CH3C(CH2)NC(CH3)NC(CH2)CH2* ⟶ CH2C(CH2)NC(CH3)NC(CH2)CH2* + H* at the Ni-terminated (100) facet of δ-phase Ni2Si (lattice constants b < a < c) | optB88-vdW//rev-vdW-DF2 (remark: not checked against measurements) | surface reaction energy ΔE, each adsorbate in its own cell: 0.35 eV
the reaction C2H6* → 2 CH3* on Mo(111) | RPBE//rev-vdW-DF2 | ETS relative to the gas-phase reactant: 2.24 eV
wurtzite Al0.75Sc0.25N with As on 4.17% of the anion sites, stress-free, one quasi-random Al36Sc12N46As2 cell, single domain | r²SCAN+rVV10 (remark: not checked against measurements) | elastic modulus C11: 316 GPa | elastic modulus C12: 144 GPa | elastic modulus C13: 117 GPa | elastic modulus C33: 266 GPa | elastic modulus C44: 97 GPa
non-crystalline In-Ga oxide of metal composition In:Ga = 1:1, In atom (bonded to 5 O at 2.06 to 2.37 Å), sample 4, generated by quenching, no defect introduced | DFT-r2SCAN (remark: such values missed their lab check, which had only other elements; a learned potential made the glass) | ¹¹⁵In quadrupolar coupling constant C_Q: 203 MHz | η (EFG): 0.70
InGaZnO4 with an amorphous structure, Zn atom (with a share of the trapped electrons; neighbours O at 2.05, 2.16, 2.17 and 2.24 Å; nearest metal Ga at 2.58 Å; 1.93 Å from the defect) at an O vacancy (charge 0; the missing O was bonded to 2 Ga and 1 Zn; nearest metals Ga at 1.3 Å, Zn at 1.9 Å, Ga at 2.5 Å, Ga at 3.1 Å and Zn at 3.4 Å) | LAK ΔSCF on r²SCAN geometries (remark: not checked against measurements; a learned potential made the glass) | Zn 2p binding energy relative to the average for zinc in the defect-free film: -0.49 eV
elemental ruthenium (Ru) (P6_3/mmc, no. 194), interstitial F (F_i) diffusion, fastest diffusion direction [001], 1 bar F2, dilute limit assumed, compound formation neglected | PBEsol + harmonic transition-state theory on rescaled r²SCAN geometries and vibrations (remark: not checked against measurements; reaching this path from the most stable site may cost more) | log₁₀ of the permeability Φ (atoms m⁻¹ s⁻¹) at 100 °C: -37.9 | log₁₀ of the permeability Φ (atoms m⁻¹ s⁻¹) at 400 °C: -13.1 | log₁₀ of the permeability Φ (atoms m⁻¹ s⁻¹) at 800 °C: -1.6
H-terminated Si(001)-(2×1) with one subsurface P atom directly below the reaction site, reaction Si3H8(g) + H* → SiH3* + Si2H6(g) (exchange with a surface group; the molecule's Si atom gives one of its own H atoms to the leaving group, and takes the surface's) at a surface Si atom, A = 2.36 nm² per surface cell | RPBE//r²SCAN+rVV10 (remark: not checked against measurements) | pre-reaction adsorption energy, negative when bound: 0.49 eV
single Li adatom on a free-standing pristine 1T-HfSe2 monolayer | r²SCAN+rVV10 (remark: not checked against measurements; may not be converged) | Eb for penetration through the sheet, from the landing site: 3.41 eV
6-atom Cu cluster on bare Si0.5Ge0.5(100), with buckled dimers (p(2×2)), not reacted with the substrate | r²SCAN+rVV10 (remark: this method missed its lab check; an atom lies within the surface) | energy of the heaped or upright form less the flat-lying form: 0.25 eV
Al3Hf (I4/mmm), interstitial Hf, in an open site, not as a dumbbell, lowest such form found, D022 structure | RPBE + dilute-defect thermodynamics with r²SCAN vibrations (remark: not checked against measurements) | log10 of the equilibrium defect concentration per lattice site at 400 °C in the stoichiometric crystal: -25.7 | log10 of the equilibrium defect concentration per lattice site at 400 °C with 0.2 at.% excess Al: -33.5 | log10 of the equilibrium defect concentration per lattice site at 400 °C with 0.2 at.% excess Hf: -21.6
non-crystalline Ga-Zn oxide of metal composition Ga:Zn = 5:1, Ga atom (neighbours O at 1.85, 1.88 and 1.93 Å; H at 1.64 Å; nearest metal Ga at 3.06 Å; 1.64 Å from the defect) at an O vacancy holding one H (charge +1; as H on metal; the missing O was bonded to 2 Ga and 1 Zn; nearest metals Ga at 1.9 Å, Ga at 2.0 Å, Ga at 3.2 Å, Ga at 3.3 Å and Zn at 3.5 Å) | HSE06 on r²SCAN geometries (remark: such values missed their lab check; a learned potential made the glass) | gallium-71 quadrupolar coupling C_Q: 18.3 MHz | η (EFG): 0.34
beta-moly disilicide (P6_222, no. 180), C at the Si position, optimal growth conditions for doping, C at -0.1 eV and Si at -0.49 eV on a chemical-potential scale where the pure elements are 0 | r²SCAN with HSE06 band edges (remark: an unsure finite-size correction; not checked against measurements) | defect formation energy of the -2 charge state for EF at the valence band edge: 4.17 eV | defect formation energy of the -4 charge state for EF at the valence band edge: 4.97 eV
GaAs (F-43m), in biaxial tension in (111), equal strains in the plane, free along its normal | DFT-PBEsol | true stress averaged over the two in-plane directions at ε_biax = 24%: 12.1 GPa | true stress averaged over the two in-plane directions at ε_biax = 26%: 11.9 GPa
Sc-doped polar orthorhombic ZrO2 (Pca2₁) with Sc on 6.25% of cation sites and charge-compensating vacancies on 1.56% of O sites, on a (111) polar-phase template at +3% epitaxial strain, in its own energetically favored orientation, one Zr30Sc2O63 quasirandom configuration | HSE06 on r²SCAN+rVV10 geometries (remark: not checked against measurements; the polar phase is strongly distorted; the best-oriented polar phase is strongly distorted) | energy of the highest filled state with respect to the polar Pca2_1 film's, with the anions as the alignment reference: 0.00 eV | conduction band edge relative to that of the polar Pca21 film, with levels aligned at the anions: 0.00 eV
quartz (silicon(IV) oxide) (P3_221, no. 154), Re at the Si position, net spin moment: 2 μB for charge +1, 1 μB for charge 0 | DFT-r2SCAN (remark: such values missed their lab check) | emission FWHM at 0 K for electron capture in charge state +1: 0.59 eV | free-to-bound emission linewidth at 0 K (hole capture in charge state 0): 0.58 eV
product complex for the gas-phase abstraction reaction WO2Cl2 + H → WO2Cl + HCl, multiplicity = 2 | ωB97M-V//ωB97X-D3(BJ) (remark: not checked against measurements; strong spin-orbit coupling is left out) | H(298 K) − ΣH(free reactants, 298 K): -26.1 kJ mol⁻¹
clean (110) surface of tungsten, surface W atom (bonded to 2 H and 10 W; level with the adsorbate-free surface's top heavy atom) beside reacted H2 (split into 2 × H (on W)), θ = 0.88 nm⁻² | r²SCAN+rVV10 (remark: other products may be lower) | min. W-H bond distance: 1.87 Å | d_max(W–H): 1.91 Å | min. W-W bond distance: 2.70 Å | upper end of the W–W bond-length range: 3.17 Å
bare Ru(0001) versus amorphous HfO2 with 6.7 OH per nm², initial uptake of (cyclopentadienyl)tris(dimethylamido)hafnium after the inhibitor (dimethylamino)trimethylsilane (100 Pa; a layer with a one-molecule gap in each cell wherever it stays), precursor at 10 Pa | transition-state theory on rev-vdW-DF2//r²SCAN+rVV10 (no better than guessing on published processes) (remark: this method missed its lab check on sticking probabilities; first steps on ideal surfaces, not a film's selectivity; one patch of a glass that a learned potential made; this approach missed its lab check on selectivity; uptake on HfO2 is rough) | log10 of the ratio of the uptake rate on Ru(0001) to that on HfO2 at 150 °C: 10.7 | log10 of the ratio of the uptake rate on Ru(0001) to that on HfO2 at 250 °C: 10.8
aqueous cleavage of the Si-N bond of SiCl(OH)2-NHSiH3 (a cluster model of nitride with leftover Cl) by water (helped by H3PO4), with 3 extra explicit water molecules and 1 M etchant, via an associative route | r²SCAN-D4/SMD//B3LYP-D4 (remark: this method missed its lab check; ωB97M-V's Si-N barriers are far below those from measured etch rates) | activation free energy at 25 °C (largest rise from the reactants or any earlier minimum): 42.0 kJ mol⁻¹ | log10 of the Eyring rate constant per bond (s⁻¹) at 25 °C and 1 M etchant: 5.4
alpha-aluminum(III) oxide, Si–vacancy defect pair (Si_Al–V_Al), lowest-energy configuration for each charge state | DFT-r2SCAN (remark: not checked against measurements) | (0/-1) level relative to the valence band maximum: 0.70 eV | pressure coefficient of the (0/-1) charge transition level with respect to the valence band edge: 3 meV/GPa | d[EC − ε(0/-1)]/dP: 47 meV/GPa
gaseous BaF, name: barium monofluoride | binary-encounter-Bethe (BEB) theory on Hartree-Fock orbitals with an ωB97M-V threshold (remark: not checked against measurements; too low, as an outer core shell is left out) | total electron-impact ionization cross section at 50 eV: 6.66 Å² | total electron-impact ionization cross section at 70 eV: 6.14 Å² | total electron-impact ionization cross section at 100 eV: 5.46 Å² | total electron-impact ionization cross section at 200 eV: 3.98 Å² | total electron-impact ionization cross section at 500 eV: 2.26 Å² | total electron-impact ionization cross section at 1000 eV: 1.36 Å²
gas-phase dissociation GeMe3(CH2Ph) → GeMe3 + CH2Ph | r²SCAN-D4//ωB97X-D3(BJ) (remark: not checked against measurements) | bond strength (BDE, 0 K): 2.68 eV
amorphous Ga-Zn oxide (Ga:Zn = 1:1), Ga atom (bonded to 4 O at 1.84 to 1.92 Å), defect-free, quenched sample 2 | HSE06 on r²SCAN geometries (remark: such values missed their lab check; a learned potential made the glass) | gallium-71 quadrupolar coupling C_Q: 20.1 MHz
amorphous In-Ga-Zn-O (In:Ga:Zn = 2:1:1), O atom (bonded to 3 In and 1 Ga; 3.44 Å from the defect) at an O vacancy (charge +2; the missing O was bonded to 2 Ga and 1 Zn; nearest metals Zn at 2.0 Å, Ga at 2.2 Å, Ga at 2.3 Å, Ga at 2.5 Å and Ga at 3.3 Å) | DFT-r2SCAN (remark: not checked against measurements; a learned potential made the glass; without the cell's charged background, about 0.2 eV higher per unit of positive charge; with the core hole its sign may differ) | ΔEB(O 1s, initial state) with respect to the pristine-film O average: 0.71 eV | change in the atom's initial-state O 1s binding energy on introducing the defect: 0.27 eV
AlCl3 on hydroxylated wz-ZnO(0001) with 5.6 nm⁻² bridging OH, coverage 0.92 per nm², reacted: split into AlCl2 (on O and Zn) and Cl (on Zn), 1 Al-Cl bond opened | RPBE-D3//r²SCAN+rVV10 (remark: not checked against measurements; the slab has an unscreened polarization field; counts from the monomer, though the vapour can be largely dimers; other products may be lower) | ΔE_ads, reactive, from the gas phase (exothermic < 0): -4.62 eV
an extra K atom in amorphous Al2O3, charge +1, mean over cells | r²SCAN+rVV10 on r²SCAN geometries (remark: not checked against measurements; a learned potential made the glass; a lower path may be missing) | migration barrier over 10 Å from the lowest-energy site: 4.10 eV
wurtzite AlN (P63mc), Li on Al's site, in its lowest form at each charge | DFT-HSE06 (remark: not checked against measurements) | (0/-1) level relative to the valence band maximum: 1.08 eV | pressure coefficient of the (0/-1) charge transition level with respect to the valence band edge: -5 meV/GPa | d[EC − ε(0/-1)]/dP: 49 meV/GPa
gaseous SiH2(StBu), name: (tert-butanethiolato)dihydridosilicon | ωB97M-V//ωB97X-D3(BJ) (remark: not checked against measurements) | adiabatic ionisation potential (AIP): 6.58 eV
gas-phase reaction Mo(C6H6)2 → Mo(C6H6) + C6H6 | a collision-limit estimate on PBE0-D3(BJ) with Lindemann falloff (remark: not checked against measurements) | upper bound on the rate constant as log10(k/s⁻¹), 300 °C, 100 Pa N2: -12.0
amorphous HfO2 with 6.7 OH per nm², reaction Hf(NEtMe)4 → HfC12H32N4(H)* (in which the surface's O-H bond parts, with what it took from the surface in brackets; Hf(NEtMe)4 = tetrakis(ethylmethylamido)hafnium) at a full inhibitor layer of trimethoxy(propyl)silane (bound by Si(nPr)(OMe)3 + H* → SiC5H13O2* + CH4O; 2.5 per nm²), less one molecule per cell,, 1.19 nm² cell, gas at 10 Pa | transition-state theory on optB88-vdW//r²SCAN+rVV10 (remark: not checked against measurements; crowded by its periodic images; one patch of a glass that a learned potential made; with estimated vibrations) | log10 of the first-order rate constant for reaction of the adsorbed species, in s⁻¹, at 250 °C: 7.1
bare C54-phase TiSi2(001), C atom (in C2H6N; bonded to 3 H and N; one of 6 alike) of reacted Sn(NMe2)4 (split into C2H6NSn (on Si and Ti), 2 × C2H6N (on Ti) and C2H6N (on Si)), θ = 0.64 nm⁻² | PBEsol ΔSCF on r²SCAN+rVV10 geometries (remark: its lab check passed, but had no case like this; the thin slab distorts; the surface is metastable, as it has a lower form; other products may be lower) | C 1s BE (vs. EF, one-point calibration to experiment): 285.44 eV
reaction CH2N* → CH2* + N* on Si-terminated ZrSi2(021) (axes c < a < b) | RPBE//rev-vdW-DF2 (remark: not checked against measurements) | surface reaction energy ΔE, each adsorbate in its own cell: -0.52 eV